DFT results

yttrium gallium nitride (YGaN2) (R-3m, rhombohedral) by DFT (PBE) -> volume 12 Å³/atom
CoNiSi4 (R-3m) by SevenNet-l3i5 (machine-learned potential) -> volume 13 Å³/atom